[VASP (PBEsol, Makov-Payne)] threefold vacancy beside Sr in HfO2 at Δμ(O) = −3.9 eV (remark: Fermi level 2 eV below the conduction edge): formation energy = 2.56 eV